r2SCAN+rVV10 run on Sb2S (P-3m1, trigonal) finished: surface energy of the most stable facet and termination = 0.24 J/m2, WF of the most easily formed facet in its most stable termination = 4.73 eV
DFT (r2SCAN) run on La3AlSn3 (C2/m, monoclinic) finished: surface energy of the most stable facet and termination = 0.65 J/m2